Computed values

According to CHGNet 0.3.0 (machine-learned potential), α-Fe has a G_VRH of 25.62 GPa, a Hill-averaged Young's modulus of 71.29 GPa, an elastic tensor component C11 of 111.3 GPa, an elastic tensor component C12 of 108.3 GPa, an elastic tensor component C44 of 78.41 GPa and a Poisson's ratio (Voigt–Reuss–Hill average) of 0.391. As measured, it has a shear modulus of 81.6 GPa (293 K, soft), a Young's modulus of 211.4 GPa (293 K, soft iron), a C11 of 237 GPa (bcc, 250 K), a C12 of 138.1 GPa (bcc), a C44 of 116 GPa (bcc, 250 K) and a Poisson's ratio of 0.29 (Armco iron).

At the MACE-MPA-0 (machine-learned potential) level, Sc2InHf2N5 (scandium indium hafnium nitride) [R-3m] shows an average volume per atom of 13.5 Å³ per atom.

According to PET-OMat-S (machine-learned potential), Nb4V2C3N3 [P3m1] has a lowest zone-center optical phonon frequency (negative if imaginary) of 66.49 cm⁻¹.

At the LAK level, Ba2TiSnO6 [P4/mmm] (+4.5% uniaxial strain along [110], other dimensions held) shows a strain energy Es of 23.83 meV atom⁻¹ and a uniaxial stress (tension positive) of 12.28 GPa.